Calculated properties

PBEsol predicts that RuPuB4 (space group Cmmm) (+3% strain applied along the [010] axis) (remark: not the ground state) has an atomic volume of 10.1 Å3/atom.